Calculated properties

gaseous RuCpH, name: (cyclopentadienyl)hydridoruthenium by ωB97M-V//ωB97X-D3(BJ) → change in cation energy upon geometry optimization from the neutral structure -0.32 eV
gaseous MoO2Cl(NMe2), name: chloro(dimethylamido)dioxomolybdenum by ωB97M-V//ωB97X-D3(BJ) → change in cation energy upon geometry optimization from the neutral structure -0.51 eV, anion relaxation energy (E$_{relaxed}$ − E$_{neutral}$ geometry) -0.92 eV